Simulation summary

With GGA-PBEsol, we obtain for AgCa2Y (space group #99) a lowest optical phonon at the zone centre (negative if imaginary) of 87.27 cm⁻¹, a resistivity from phonons at 300 K (in the basal plane) of 52.21 μΩ cm, a resistivity from phonons at 300 K (along c) of 37.65 μΩ cm, an electron-phonon coupling constant λ of 0.266 and an electrons' mean free path at 300 K of 5.044 nm. With r²SCAN+D3(BJ), we obtain for Al3AsInP3 (space group #25) ((001) biaxial strain, ε = +1.5%) a lowest optical phonon at the zone centre (negative if imaginary) of 76.61 cm⁻¹, a mean electronic relative permittivity of 8.067 and a long-wavelength refractive index (mean over directions) of 2.840. Calculations on BeHg2Te4Zn (space group #160) with r²SCAN yield a lowest optical phonon at the zone centre (negative if imaginary) of 16.93 cm⁻¹. With GGA-PBEsol, we obtain for CaCd2Al2Se6 (space group P1) (on the lattice of CaMg2Al2Se6) a lowest optical phonon at the zone centre (negative if imaginary) of 38.92 cm⁻¹, a mean electronic relative permittivity of 6.070 and a long-wavelength refractive index (mean over directions) of 2.464. Calculations on rock-salt InSe (+3% strain applied along the [001] axis) with rev-vdW-DF2 yield a lowest optical phonon at the zone centre (negative if imaginary) of 52.13 cm⁻¹. Calculations on Cd2Mg2SeTe3 (space group #160) with GGA-PBEsol yield a lowest optical phonon at the zone centre (negative if imaginary) of 24.71 cm⁻¹. Calculations on VRu2Si (space group Fm-3m) (at 2.5 GPa) with GGA-PBEsol (remark: not the ground state) yield a lowest optical phonon at the zone centre (negative if imaginary) of 242.8 cm⁻¹. With GGA-PBEsol, we obtain for beta-O3Te ((0001) biaxial strain, ε = -3%) a lowest optical phonon at the zone centre (negative if imaginary) of 193.7 cm⁻¹.